First-principles data

1. ZrSnSSe3 (Pmn21), sheet, 1 layer: r²SCAN+D3(BJ) (remark: doubtful: the gap is so narrow that the bands may be crossed or inverted) calculated energy band gap 0.1 eV
2. CdPbAsSb (Cm): DFT-HSE06 calculated energy band gap 0.0 eV
3. Nb2Cu (101) (I4/mcm), 3.8 Å slab: r²SCAN+SOC calculated energy band gap 0.0 eV
4. YFeF6 (001) (Fm-3m), 12.3 Å slab: HISS calculated energy band gap 5.3 eV